Simulation summary

According to HSE06 hybrid DFT, Ca3As2P (space group P-62m) has an elastic modulus C33 of 108.4 GPa, an elastic modulus C44 of 32.39 GPa, a Poisson's ratio νH in the Hill approximation of 0.232, a speed of sound (longitudinal, polycrystalline) of 5.458 km s⁻¹, a transverse acoustic velocity vT in polycrystalline form of 3.223 km s⁻¹ and an elastic Debye temperature θD of 360.7 K.